Calculated properties

diantimony trisulfide [#166] | r2SCAN+rVV10 | lowest optical vibration: 51 cm⁻¹ | highest vibration at Γ, with the longitudinal shift: 291 cm⁻¹